Simulation summary

At the DFT-LDA level, In<sub>Cd</sub> in Ba<sub>2</sub>CdH<sub>6</sub> in I4/mmm (1 in 5) (remark: doubtful: it includes the strain energy of another functional's geometry) shows a substitution energy of 1.0 eV. At the r2SCAN meta-GGA level, Au<sub>Co</sub> in BaCoGa<sub>4</sub> in Pmma (1 in 4) shows a substitution energy of -0.2 eV. At the r2SCAN+rVV10 level, N<sub>O</sub> (4-fold site) in Zr<sub>3</sub>SiO<sub>8</sub> in I-42m (1 in 32) shows a substitution energy of 5.3 eV. According to r2SCAN meta-GGA, B<sub>Ge</sub> (site 5 of 5) in germanium carbide (GeC) in P3m1 (1 in 15) has a substitution energy of 1.2 eV. At the HSE06 hybrid DFT level, Y<sub>Sr</sub> in SrTi<sub>4</sub>O<sub>8</sub> in R-3m (1 in 4) shows a substitution energy of -0.2 eV. At the HSE06 hybrid DFT level, Si<sub>As</sub> in chalcopyrite zinc tin diarsenide (1 in 16) (remark: doubtful: it includes the strain energy of another functional's geometry) shows a substitution energy of 1.8 eV. According to r2SCAN+rVV10, Cd<sub>Zn</sub> in Hf<sub>4</sub>ZnN<sub>3</sub> in P6<sub>3</sub>/mmc (1 in 6) has a substitution energy of 0.2 eV. At the SCAN+rVV10 level, Al<sub>In</sub> (site 4 of 4) in ordered Sc<sub>0.2</sub>In<sub>0.8</sub>N in Cm (1 in 12) (remark: doubtful: it includes the strain energy of another functional's geometry) shows a substitution energy of -2.9 eV. According to r2SCAN+D3(BJ)-ATM+SOC, Te<sub>P</sub> in ZrIrP in Pnma (1 in 8) (remark: doubtful: it includes the strain energy of another functional's geometry) has a substitution energy of 2.9 eV. At the r2SCAN+rVV10 level, Mn<sub>Au</sub> in Na<sub>3</sub>AuO<sub>2</sub> in P4<sub>2</sub>/mnm (1 in 8) (remark: doubtful: it includes the strain energy of another functional's geometry) shows a substitution energy of -1.1 eV. According to OFR2, Y substituting for Sc in ScNi4As2 in P42/mnm (1 in 4) (remark: doubtful: it includes the strain energy of another functional's geometry) has a substitution energy of -0.3 eV. According to SevenNet-0 (machine-learned potential), Cl<sub>F</sub> (site 1 of 3) in BaBOF<sub>3</sub> in P2<sub>1</sub>/c (1 in 24) has a substitution energy of 2.7 eV.